- niobium disilicide (P6222, hexagonal), Ni_i defect: optB86b-vdW on r2SCAN geometries (remark: not checked against measurements) solution energy (against bulk Ni) 0.84 eV
- MgO(100) surface without adsorbates, one impact of a neutral 25 eV Ar atom, incidence angle 0°, b = 0.62 Å from the top O and b = 1.48 Å from the top Mg, T_slab = 0 K, depth below the uppermost host atom, negative above: r2SCAN molecular dynamics (remark: the total energy wasn't well conserved; one trajectory, not a mean) gain in potential energy (at 84.4 fs) 18.53 eV, gain in potential energy (at 122.9 fs) 9.77 eV, gain in potential energy (at 136.2 fs) 8.09 eV, gain in potential energy (at 148.5 fs) 8.06 eV, gain in potential energy (at 172.2 fs) 8.43 eV, gain in potential energy (at 214.6 fs) 7.90 eV
- clean Co(0001), C atom (bonded to H and 2 C, and to Co of the surface; C-C 1.43 to 1.44 Å, C-surface Co 2.36 Å; one of 2 alike) of intact adsorbed PhSH, θ = 1.19 nm⁻²: r2SCAN ΔSCF on r2SCAN+rVV10 geometries (remark: its lab check passed, but had no case like this; at best metastable, as a reacted form is lower) core-level C 1s binding energy (from the Fermi level, calibrated to one measured line) 284.84 eV
- AlIr (Pm-3m, cubic), vacancy-mediated migration of Na, Al-site substitutional–vacancy pair, vacancy also on the Al site: r2SCAN (remark: not checked against measurements; the ideal crystal is unstable in this method; an upper bound; activation energies built on it missed their lab check) migration barrier (in all three dimensions) 2.51 eV, top of the highest hop in which the guest moves (above the lowest guest-vacancy pair) 2.43 eV
- amorphous ternary oxide containing indium and zinc in a mole ratio of 1 to 5, O atom (bonded to 2 In and 2 Zn; 3.21 Å from the defect) at an O vacancy (charge +2; the missing O was bonded to 2 In and 2 Zn; nearest metals In at 2.2 Å, Zn at 2.2 Å, In at 2.4 Å, Zn at 2.5 Å and Zn at 3.2 Å): r2SCAN (remark: not checked against measurements; a learned potential made the glass; the structure isn't a minimum in HSE06; without the cell's charged background, about 0.2 eV higher per unit of positive charge; with the core hole its sign may differ) initial-state O 1s binding-energy shift (relative to its element's mean in the defect-free film) 0.39 eV, initial-state O 1s binding-energy shift (relative to the same atom without the defect) 0.17 eV
- the reaction CH3CH2OH* → CH3CHOH* + H* on Ru(0001) precovered with 2.9 tmm per nm², 1.02 nm² cell, tmm: trimethylenemethane: optB88-vdW//rev-vdW-DF2 (remark: not checked against measurements) reaction energy (each species adsorbed separately) 0.70 eV
- fluorinated (-111)-oriented slab of monoclinic HfO2 with 18.3 × 10¹⁴ fluorine atoms per cm², ligand transfer F* + AlCl(CH3)2 → CH3* + AlFCl(CH3), which hands CH3 to a top Hf atom (originally bonded to 5 F and 3 O), simulation cell with a 1.31 nm² cross-section parallel to the surface: r2SCAN+rVV10 (remark: not checked against measurements; other bonds change too; the starting site has a lower form; the surface is metastable, as it has a lower form) reaction energy (from the most strongly bound state found to the separated products) 1.97 eV
- a-InGaZnO (In:Ga:Zn = 2:3:1), O atom (bonded to 3 Ga; 3.45 Å from the defect) at interstitial H (charge -1; as a hydroxyl; nearest metals Ga at 2.4 Å, Ga at 2.5 Å, In at 2.6 Å, Ga at 2.7 Å and In at 2.9 Å): LAK on r2SCAN geometries (remark: such values missed their lab check; a learned potential made the glass; it may ionize in a larger cell; metals trap two of the electrons, and in HSE06 such forms are almost never as stable as charge +1) quadrupole coupling C_Q of ¹⁷O 4.04 MHz
- a free-standing (10-10) film of 6 cation layers cut from wurtzite (P63mc) AlN, 3×2 cell, bare, doped with 1 Sc for Al per 92 Å² cell, dopants in the second cation layer: one-shot HSE06 on r2SCAN+rVV10 orbitals and geometries (remark: the same calculation in r2SCAN+rVV10 missed its lab check) segregation energy from the film's middle (negative if favorable) -0.118 eV per Sc
- bare monoclinic ZrO2(001), ordered monolayer of C6H6O (R-OH → RO* + H*, R = phenyl, H* on a surface anion): optB88-vdW on rev-vdW-DF2 geometries (remark: not checked against measurements; the surface may rebuild to a lower form; a small difference, which magnifies errors) reaction energy per added molecule (on going from 2.48 to 3.73 per nm², negative if favourable) -2.2 eV
- Mg substituting for one Co atom at a depth of 3.8 Å in Co/Si-terminated CoSi2(110): RPBE on rescaled rev-vdW-DF2 geometries (remark: the same calculation in rev-vdW-DF2 missed its lab check on pure metals) substitution energy (Mg taken from solid Mg, Co returned to ferromagnetic solid Co) 3.11 eV
- amorphous ternary oxide containing indium and gallium in a mole ratio of 1 to 5, In atom (bonded to 5 O; 3.01 Å from the defect) at interstitial H (charge -1; as a hydroxyl; nearest metals Ga at 2.6 Å, Ga at 2.6 Å, Ga at 2.7 Å, Ga at 2.8 Å and Ga at 3.0 Å): r2SCAN (remark: not checked against measurements; a learned potential made the glass; metals trap two of the electrons, and in HSE06 such forms are almost never as stable as charge +1; includes a lasting rearrangement of the glass; without the cell's charged background, about 0.2 eV higher per unit of positive charge; with the core hole its sign may differ) initial-state In 1s binding-energy shift (relative to its element's mean in the defect-free film) 0.14 eV, initial-state In 1s binding-energy shift (relative to the same atom without the defect) 0.18 eV